{"formula": "amorphous InGaZnO4 with a low mass density of 5.24 g cm⁻³", "case": "O atom (bonded to 1 Ga and 3 Zn at 1.90 to 2.02 Å), quenched structure 5, no defects", "xc": "r2SCAN", "remark": "such values missed their lab check; a learned potential made the glass", "electric quadrupole coupling constant C_Q of the O-17 nucleus [MHz]": 2.35, "quadrupole asymmetry parameter η": 0.70}